Within PBE0-D3(BJ) on r2SCAN+rVV10 geometries, one Kr atom in GeS2 glass (at one cell's bottleneck, centred 2.36 Å from the nearest atom of the undisturbed glass, closest contact Kr to S 3.19 Å) (remark: not checked against measurements; a learned potential made the glass; what the saddle joins is unconfirmed; the barrier is only a lower bound for its path) is found to have a permeation barrier (highest point on the lowest-barrier path through the glass, relative to the free gas) of 0.81 eV and an Ea for diffusion (highest transition state on the easiest route through the glass vs. the most stable site) of 1.04 eV.